At the transition-state theory on HSE06-D3(BJ)//r2SCAN+rVV10 level, the reaction O-H* + (O)2SiCl2* → (O)3SiCl* + HCl (later ligand exchange; following O-H* + SiCl4 → O-SiCl3* + HCl and then O-H* + O-SiCl3* → (O)2SiCl2* + HCl; the grafted Si is bonded to two O of the surface) on amorphous SiO2 with 4.1 OH per nm² (1.45 nm² cell) (remark: r2SCAN+rVV10 missed its lab check on barriers; a higher saddle may lie on the way; may be largely strain; one patch of a glass that a learned potential made) shows a log k (base 10, s⁻¹), 100 °C of -14.3, a log k (base 10, s⁻¹), 200 °C of -8.7, a log k (base 10, s⁻¹), 300 °C of -5.1 and a log k (base 10, s⁻¹), 400 °C of -2.6.

At the rev-vdW-DF2 level, HI adsorbed on Si-terminated TaSi2(10-12) precovered with 6.5 I per nm² (periodic surface cell of 1.53 square nanometres) (remark: the surface itself rearranges; an adsorbed state may be short-lived; the search may have missed a lower arrangement of the layer) shows a net QTAIM charge on the adsorbate of -0.01 e, a ΔΦ (after minus before adsorption) of -0.08 eV and a largest harmonic frequency of the adsorbed species of 2174 cm^-1.

According to rev-vdW-DF2, the reaction TaCp(NH)(CO)* → TaCpN(CO)* + H* on N-terminated ε-TaN(10-11) (remark: this method missed its lab check) has a transition-state energy relative to the adsorbed reactant of 1.22 eV.

At the r2SCAN+rVV10 level, the etch step *WO2 + *O → WO3(g) (the W is an adatom, and takes O from the terrace) on (110) surface of tungsten carrying 3.5 O per nm² on the terrace (in-plane supercell area: 1.13 nm2) (remark: not checked against measurements) shows an activation energy barrier of 0.80 eV, a reverse barrier height referenced to the adsorbed products of 0.17 eV and a largest cumulative energy rise from any state to a later one on the reaction and desorption pathway of 7.16 eV.

According to HSE06 on r2SCAN geometries, As on Si's site at the coherent twin boundary on (111) in SiC (F-43m) (a rotation twin, charge +1) (remark: not checked against measurements) has a dopant segregation energy at the site closest to the fault plane, taken from the side of the polar fault with the lower dopant energy, negative values meaning segregation is favored of 0.114 eV and a dopant segregation energy at the most favorable site near the fault, taken from the side of the polar fault with the lower dopant energy, negative values meaning segregation is favored of -0.002 eV.

According to B2GP-PLYP-D3(BJ)//ωB97X-D3(BJ), the gas-phase dissociative ionization e⁻ + MoCpF2 → MoCpF⁺ + F + 2 e⁻ (remark: not checked against measurements; a ground state's spin is unsure) has a thermochemical onset at 0 K of 11.35 eV.

According to r2SCAN, S trapped at a vacancy in Ir (Fm-3m) (S next to 8 Ir) has a net Bader charge of sulfur of -0.17 e and a S Bader volume of 12.5 Å³.

At the PBE0-D3(BJ)/SMD//B3LYP-D4 with 12 explicit outer waters level, the aqueous equilibrium [Sb(OH)6]⁻ + Cl⁻ + H⁺ ⇌ [SbCl(OH)5]⁻ + H2O (remark: not checked against measurements, and ωB97M-V/SMD's mean absolute error on binding constants is 1.8 log units) shows a log10 equilibrium constant (25 °C) of -0.6.

According to PBEsol, tetragonal Y2BiO2 (yttrium bismuth oxide) (I4/mmm, tetragonal) (relaxed using the r2SCAN functional) has an average carrier speed at the Fermi level of 11.6 ×10⁵ m/s.

At the HSE06 on r2SCAN geometries level, an O atom (bonded to 1 In, 1 Ga and 1 Zn at 1.83 to 2.12 Å) in amorphous InGaZnO4 (defect-free, quenched sample 1) (remark: such values missed their lab check; a learned potential made the glass) shows a ¹⁷O C_Q of 5.25 MHz.

According to G0W0@r2SCAN, amorphous ternary In-Zn-O oxide, In:Zn = 1:1 by atom count (remark: a learned potential made the glass; larger cells give narrower gaps) has a calculated E_g with tail states of 2.27 eV.

At the PBEsol level, Ti at the coincidence interface of Ru(0001) with Ta-terminated WC-type TaN(0001) (one solute atom per 1.01 nm², matched at 16:13 surface cells, rotated by 13.9°, TaN strained by 2.2% and 2.2%) (remark: the same calculation in r2SCAN missed its lab check; an idealized interface, with no sites tried inside the TaN; the conductor would break within itself first) shows a Δ(2γ_int) per solute atom in the Rice-Wang model, solute on the TaN fracture surface (negative = embrittling) of 1.22 eV.

At the ωB97M-V//ωB97X-D3(BJ) level, gaseous CHF=CH (name: 2-fluorovinyl radical) shows a C 2p character of the added electron's orbital in the geometry-optimised anion of 74 %, a C 2s character of the added electron's orbital in the geometry-optimised anion of 15 %, a F 2p character of the added electron's orbital in the geometry-optimised anion of 6 % and an RMS radius of the excess-electron orbital in the relaxed anion of 1.4 angstrom.

According to r2SCAN with semicore states, a Zn atom (bonded to 6 O at 2.01 to 2.22 Å) in a-InGaZnO (In:Ga:Zn = 2:1:1) (defect-free, melt-quenched sample 2) (remark: such values missed their lab check; a learned potential made the glass) has an electric quadrupole interaction constant C_Q(⁶⁷Zn) of 14.8 MHz.

At the DD-PBE0 on r2SCAN geometries level, an extra Ru atom in amorphous GeSe2 (charge 0, mean over cells' lowest sites) (remark: not checked against measurements; a learned potential made the glass; the guest binds to a flaw of the glass in some cells) shows a solution energy relative to a free Ru atom of -6.20 eV.

At the r2SCAN+rVV10 level, the reaction Si-H* + Si2H6 → Si-SiH2(SiH3)* + H2 on Si(110), with one H on each top Si atom (1.25 nm² cell) shows a length of the new Si-Si bond in the product of 2.37 Å.

According to harmonic transition-state theory on optB88-vdW//rev-vdW-DF2, the loss of one I atom from adsorbed SiHI to the Ni/Si-terminated NiSi(111) surface, leaving SiH* and I* (remark: the same calculation in rev-vdW-DF2 missed its lab check on barriers) has a decadic logarithm of the forward rate coefficient in s⁻¹ at 200 °C of 8.6, a decadic logarithm of the forward rate coefficient in s⁻¹ at 300 °C of 9.3, a decadic logarithm of the forward rate coefficient in s⁻¹ at 400 °C of 9.8 and a log10(k_rev/s⁻¹) at 300 °C, per site at unit coverages of 2.2.

According to HSE06 on r2SCAN+rVV10 geometries, the BN/Al2Se3 heterobilayer with polar α-In2Se3-type Al2Se3 (√7×√7 on √3×√3 cells, rotated by 11°, the polar layer strained to fit, the polar layer's dipole towards BN, which lies on its fourfold side) (remark: not checked against measurements) has a valence band maximum relative to the vacuum above (at 0.37 of the way from Γ to K in the supercell's folded zone) of -5.233 eV, a contribution of layer 1 from the bottom to the valence band maximum of 100 %, a contribution of layer 2 from the bottom to the valence band maximum of 0.00 %, a conduction band minimum relative to the vacuum above (at M in the supercell's folded zone) of -2.763 eV, a wavefunction weight on layer 1 from the bottom at the conduction band edge E_c of 99 % and a wavefunction weight on layer 2 from the bottom at the conduction band edge E_c of 1 %.

At the r2SCAN + Boltzmann transport with a constant mean free path level, Zr4CuP (P4/mcc) (r2SCAN structure) (remark: not checked against measurements) shows an orbital magnetoresistance with the field perpendicular to the current (three-axis average, field × mean free path = 100 T nm) of 5.3 %, an orbital magnetoresistance with the field perpendicular to the current (three-axis average, field × mean free path = 1000 T nm) of 110 %, a three-axis-averaged longitudinal orbital magnetoresistance at Bλ = 100 T·nm of 2.2 % and a three-axis-averaged longitudinal orbital magnetoresistance at Bλ = 1000 T·nm of 28 %.

At the r2SCAN level, amorphous-phase ZrB2 (nonmagnetic calculation) (remark: a learned potential made the glass) shows a Bader charge of boron, averaged over all B atoms of -0.79 e and a Bader charge of zirconium, averaged over all Zr atoms of 1.57 e.

At the harmonic transition-state theory on optB88-vdW//rev-vdW-DF2 level, SiCl3OC(CH3)(CHC(CH3)(O))_ad → SiCl2OC(CH3)(CHC(CH3)(O))_ad + Cl_ad on RuSi(110) (CsCl prototype, Ru/Si termination) (remark: the same calculation in rev-vdW-DF2 missed its lab check on barriers; a lower, chelated state may have been missed) shows a decadic logarithm of the forward rate coefficient in s⁻¹ at 200 °C of 3.9, a decadic logarithm of the forward rate coefficient in s⁻¹ at 300 °C of 5.3 and a decadic logarithm of the forward rate coefficient in s⁻¹ at 400 °C of 6.3.

According to rev-vdW-DF2, BH3 on the bare RuAl(110) surface (molecularly adsorbed at 1.00 per nm²) (remark: the same calculation in r2SCAN+rVV10 missed its lab check; partly dissociated, with a bond stretched by over 18%; counts from the monomer, though the vapour can be largely dimers) has an adsorbate binding energy E_b (more negative = stronger binding) of -2.66 eV.

According to rev-vdW-DF2, the reaction RhCp(CO)* → Rh(CO)* + (Cp)* on Rh(111) (remark: this method puts whole depositions too far uphill) has a Δ_rE for separately adsorbed species of -0.08 eV.

At the r2SCAN level, an O atom (bonded to 1 In and 3 Zn; 2.73 Å from the defect) (the higher in coupling of 2 such) at an O vacancy holding two H (charge 0; as two H on metals; the missing O was bonded to 2 In and 2 Zn; nearest metals Zn at 1.9 Å, Zn at 2.3 Å, In at 2.4 Å, In at 2.6 Å and Zn at 2.7 Å) in indium zinc oxide (amorphous, 1 In per 3 Zn) (remark: such values missed their lab check; a learned potential made the glass; includes a lasting rearrangement of the glass) shows a ¹⁷O C_Q of 1.20 MHz and an EFG asymmetry parameter η of 0.55.

At the r2SCAN+rVV10 level, HfCp(NMe2)3 adsorbed on Ru(0001), with a quarter layer of O in hcp hollows (2×2) (molecularly adsorbed at 0.99 per nm²) shows a net atoms-in-molecules (Bader) charge on the adsorbate of 0.36 e and a change in surface work function due to the adsorbate of -1.52 eV.

At the CCSD(T)//ωB97X-D3(BJ) level, the gas-phase reaction e + InH2(OH2) → InH(OH2) + H⁺ + 2e (remark: not checked against measurements) shows a thermochemical onset at 0 K of 15.06 eV.

According to DD-PBE0, a substitutional nitrogen impurity (N_O) in amorphous In-Ga-Zn-O of composition In:Ga:Zn = 2:2:1 (O site with Ga–O = 1.93 Å, In–O = 2.09, 2.15 Å and Zn–O = 2.15 Å before defect formation) (remark: a learned potential made the glass; not checked against measurements, and a related check on crystals missed; one site in one model) has an E_CBM - E(+1/-1) of 1.21 eV and an E(+1/-1) - E_VBM of 2.25 eV.

According to RPBE//rev-vdW-DF2, the elementary step SiCl3OH* + * → SiCl3* + OH* on Si-terminated Mo3Si(110) (remark: not checked against measurements) has a Δ_rE for separately adsorbed species of -0.51 eV.

According to LDA, the tetragonal polymorph of ZrO2 (P42/nmc) with 6.25% of its cation sites taken by Si and 6.25% by Ti (zero stress, one Zr28Si2Ti2O64 special quasirandom structure (SQS)) (remark: the same calculation in r2SCAN+rVV10 missed its lab check; the cell is held, and may deform if free) has a tr(ε^S)/3 (static, relative) of 37.6, a smallest principal component of the clamped static dielectric tensor of 21.8, an intermediate principal value of the clamped static dielectric tensor of 41.7 and a highest principal component of the static clamped-strain permittivity of 49.4.

At the r2SCAN level, a Ga atom (bonded to 4 O; 3.80 Å from the defect) at interstitial H (charge +1; as a hydroxyl; nearest metals Zn at 2.2 Å, Ga at 2.5 Å, Ga at 2.8 Å, Zn at 2.8 Å and In at 3.0 Å) in a-InGaZnO (In:Ga:Zn = 3:1:2) (remark: not checked against measurements; a learned potential made the glass; without the cell's charged background, about 0.2 eV higher per unit of positive charge; with the core hole its sign may differ) shows a Ga 1s binding energy shift in the initial-state approximation, relative to the Ga mean in the pristine film of -0.31 eV and a Ga 1s binding energy shift in the initial-state approximation, relative to the same atom without the defect of 0.07 eV.

According to PBE0-D3(BJ)//ωB97X-D3(BJ), the oxygen-transfer redox reaction Co(CO)2(NO)(g) + N2O(g) → CoO(CO)2(NO)(g) + N2(g) (remark: the same calculation in ωB97M-V missed its lab check on transition metals' reaction enthalpies; spin-contaminated; a species has a lower, rearranged form) has an enthalpy change from reactants to products at 298 K of -63.0 kJ/mol.

At the harmonic transition-state theory on RPBE//rev-vdW-DF2 level, the surface step MoI4* + Si* ⟶ MoI3* + SiI* on tetragonal MoSi2(112) terminated by Si (remark: a lower path, on which other bonds change too, may exist) shows a common logarithm of the rate constant of the forward reaction in s⁻¹ per site, at 200 °C and unit coverages of 2.3, a common logarithm of the rate constant of the forward reaction in s⁻¹ per site, at 300 °C and unit coverages of 4.1 and a common logarithm of the rate constant of the forward reaction in s⁻¹ per site, at 400 °C and unit coverages of 5.3.